Calculated properties

Within PBE, a Ga substitutional on Ge in PdNiGeSi (Pmn2_1, No. 31) (substituted fraction x = 1/8) (remark: doubtful: it includes the strain energy of another functional's geometry) is found to have a substitution energy E_sub of -0.39 eV. ordered ZnSe0.8Te0.2 (R3m, No. 160) was studied in PET-OMat-S (machine-learned potential), where its min. optical phonon freq. at Γ (imag. as negative) equals 32.85 1/cm.